Computed values

According to hybrid DFT (HSE06), tetragonal PbTiO3 in P4mm (remark: doubtful: it includes the strain energy of another functional's geometry) has an energy relative to the Pm-3m structure of -37.58 meV/atom.